crystal, symmetry, system, theory, ΔV_rel(Li_i) [Å^3], change in total magnetic moment of the cell on adding one Li atom [μ_B]
cubic Mg₂Sn₃Se₆S₂, P2₁3, lithium interstitial defect (Liᵢ), r2SCAN+rVV10, 10.7, 0.00